Simulation summary

formula	system	functional	remark	highest harmonic frequency from a partial Hessian of the defect atoms only [cm⁻¹]	mean Bader charge on those oxygen atoms [e]
one excess H2O in molecular or dissociated (2 OH) form in a-InGaZnO4 with its density lowered to 5.24 g/cm³	charge 0, as two hydroxyls, with O bonded to Zn at 1.99 Å, Zn at 2.04 Å, In at 2.25 Å, and O bonded to Zn at 2.02 Å, In at 2.18 Å	DFT (r2SCAN)	a learned potential made the glass	3597	-1.27